Calculated properties

| Formula | Space group | System | Method | Extinction ratio of the wire-grid polariser at a wavelength of 250 nm [dB] | Wire-grid transmittance T at λ = 250 nm [%] |
|---|---|---|---|---|---|
| MgPdF$_6$ | P312 | gap: own, wavelength: 250, period: 100, width: 30, height: 150 | Meep, on r2SCAN with the gap of VASP's r2SCAN | 16.5 | 56 |